Within r²SCAN, an In atom (neighbours O at 2.05, 2.13, 2.13, 2.14 and 2.21 Å; nearest metal In at 3.04 Å; 5.75 Å from the defect) at an O vacancy holding two H (charge +1; as H2; the missing O was bonded to 2 In and 2 Zn; nearest metals In at 2.1 Å, Zn at 2.3 Å, In at 2.6 Å, Zn at 3.0 Å and Ga at 3.4 Å) in amorphous In-Ga-Zn oxide (In:Ga:Zn = 1:1:2) (remark: a learned potential made the glass; it may ionize in a larger cell; this form is never the stable one in HSE06) is found to have a net s spin on the atom (in its PAW sphere) of 0.004 electrons, a net p spin on the atom (in its PAW sphere) of 0.001 electrons and a net d spin on the atom (in its PAW sphere) of 0.001 electrons.
A Zn atom (neighbours O at 1.95, 2.00 and 2.03 Å; nearest metal Zn at 2.76 Å; 1.91 Å from the defect) with the most spin in its sphere at an O vacancy (charge +1; the missing O was bonded to 4 Zn; nearest metals Zn at 1.8 Å, Zn at 1.9 Å, Zn at 2.4 Å, Zn at 3.0 Å and Zn at 3.1 Å) in amorphous gallium-zinc oxide (1:5 Ga:Zn) was studied in HSE06 on r²SCAN geometries (remark: a learned potential made the glass; this form is never the stable one in HSE06), where its net s spin on the atom (in its PAW sphere) equals 0.075 electrons, its net p spin on the atom (in its PAW sphere) equals 0.059 electrons and its net d spin on the atom (in its PAW sphere) equals 0.002 electrons.
An In atom (neighbours O at 2.07, 2.11, 2.12, 2.15 and 2.24 Å; nearest metal Zn at 3.02 Å; 4.77 Å from the defect) at an O vacancy (charge +1; the missing O was bonded to 1 In and 3 Ga; nearest metals Ga at 2.0 Å, Ga at 2.3 Å, Ga at 2.4 Å, In at 2.5 Å and Ga at 3.7 Å) in am-InGaZnO4 was studied in LAK on r²SCAN geometries (remark: a learned potential made the glass; it may ionize in a larger cell; this form is never the stable one in HSE06), where its net s spin on the atom (in its PAW sphere) equals 0.009 electrons, its net p spin on the atom (in its PAW sphere) equals 0.002 electrons and its net d spin on the atom (in its PAW sphere) equals 0.000 electrons.
An In atom (neighbours O at 2.06, 2.08, 2.11, 2.11 and 2.25 Å; nearest metal In at 3.20 Å; 5.09 Å from the defect) at an O vacancy (charge +1; the missing O was bonded to 3 In and 1 Ga; nearest metals Ga at 1.9 Å, In at 2.3 Å, In at 2.5 Å, In at 2.8 Å and In at 3.5 Å) in amorphous In-Ga-Zn oxide (In:Ga:Zn = 10:1:1) was studied in LAK on r²SCAN geometries (remark: a learned potential made the glass; this form is never the stable one in HSE06), where its net s spin on the atom (in its PAW sphere) equals 0.004 electrons, its net p spin on the atom (in its PAW sphere) equals 0.003 electrons and its net d spin on the atom (in its PAW sphere) equals 0.001 electrons.
An O atom (neighbours Ga at 1.90 Å (which has 3 O), Zn at 2.02 Å (4 O), In at 2.21 Å (6 O), In at 2.22 Å (6 O); 2.51 Å from the defect) at an O vacancy (charge +1; the missing O was bonded to 1 In and 2 Ga; nearest metals Ga at 1.8 Å, In at 2.0 Å, Ga at 2.2 Å, Zn at 3.4 Å and In at 3.6 Å) in amorphous In-Ga-Zn oxide (In:Ga:Zn = 2:1:1) was studied in HSE06 on r²SCAN geometries (remark: a learned potential made the glass; this form is never the stable one in HSE06), where its net s spin on the atom (in its PAW sphere) equals 0.005 electrons and its net p spin on the atom (in its PAW sphere) equals 0.037 electrons.
Within HSE06 on r²SCAN geometries, an O atom (neighbours Zn at 1.95 Å (which has 4 O), Zn at 1.99 Å (4 O), Zn at 2.06 Å (4 O), In at 2.22 Å (4 O); 2.88 Å from the defect) at an O vacancy holding one H (charge 0; as H on metal; the missing O was bonded to 1 In and 3 Zn; nearest metals In at 1.9 Å, Zn at 1.9 Å, In at 2.4 Å, In at 2.6 Å and Zn at 3.2 Å) in amorphous indium-zinc oxide (1:2 In:Zn) (remark: a learned potential made the glass; it may ionize in a larger cell; this form is never the stable one in HSE06) is found to have a net s spin on the atom (in its PAW sphere) of 0.006 electrons and a net p spin on the atom (in its PAW sphere) of 0.047 electrons.
Within r²SCAN, a Ga atom (neighbours O at 1.82, 1.84, 1.88 and 1.88 Å; nearest metal Ga at 3.11 Å; 4.18 Å from the defect) at an O vacancy (charge +1; the missing O was bonded to 3 Ga; nearest metals Ga at 1.7 Å, Ga at 2.5 Å, Ga at 2.6 Å, Ga at 3.6 Å and Ga at 3.6 Å) in am-Ga2O3 (remark: a learned potential made the glass; this form is never the stable one in HSE06) is found to have a net s spin on the atom (in its PAW sphere) of 0.004 electrons, a net p spin on the atom (in its PAW sphere) of 0.003 electrons and a net d spin on the atom (in its PAW sphere) of 0.001 electrons.
An O atom (neighbours Ga at 1.84 Å (which has 3 O), Ga at 1.87 Å (4 O), Zn at 1.91 Å (4 O); 2.87 Å from the defect) at an O vacancy (charge +1; the missing O was bonded to 2 Ga and 1 Zn; nearest metals Ga at 1.7 Å, Ga at 1.8 Å, Zn at 2.2 Å, Zn at 3.0 Å and Ga at 3.0 Å) in amorphous gallium-zinc oxide (2:1 Ga:Zn) was studied in HSE06 on r²SCAN geometries (remark: a learned potential made the glass; this form is never the stable one in HSE06), where its net s spin on the atom (in its PAW sphere) equals 0.004 electrons and its net p spin on the atom (in its PAW sphere) equals 0.045 electrons.